formula; symmetry; system; functional; remark; formation energy [eV per atom]
MgLi2SiS2Se2; Pm; Pm order with 50% unlike pairs; DFT (LDA); doubtful: it includes the strain energy of another functional's geometry; -1.10
CaSn2; R-3m; -; PET-MAD-S 1.6 (machine-learned potential); -; -0.56
CoTiVO4; Cm; -; DFT-PBEsol; -; -2.13
Zr3Cr2C2N3; I4mm; -; DFT-PBEsol; -; -0.93
Cu2CoGaSe4; I-42m; -; DFT-PBEsol; -; -0.27
Ca2Al2SiGeO8F2; C2; -; DFT-r2SCAN; -; -3.20
TaPtS4; P2/m; -; r2SCAN+rVV10; -; -0.76
SnGeBi4Te8; C2/m; -; SCAN; doubtful: it includes the strain energy of another functional's geometry; -0.15